Computed values

At the r2SCAN+rVV10 level, Lu-Ta co-doped Pbcn HfO₂ (12.5 cat.% Lu, 12.5 cat.% Ta) (stress-free, Hf₂₄Lu₄Ta₄O₆₄ SQS supercell, one configuration) shows an effective coordination number of Lu of 5.8, an average bond length of Lu of 2.182 Å, an effective coordination number of Hf of 5.8, an average bond length of Hf of 2.080 Å, an effective coordination number of Ta of 5.7 and an average bond length of Ta of 1.983 Å.
According to r2SCAN+rVV10, Lu-doped monoclinic ZrO₂ (P21/c) with Lu on 6.25% of cation sites and charge-compensating vacancies on 1.56% of O sites (epitaxial constraint: polar phase (001), biaxial strain -2%, orientation of lowest energy for this phase, 1 SQS, Zr₃₀Lu₂O₆₃) has an effective coordination number of Lu of 6.2, an average bond length of Lu of 2.186 Å, an effective coordination number of Zr of 6.6, an average bond length of Zr of 2.121 Å, an effective coordination number of O of 3.4 and an average bond length of O of 2.124 Å.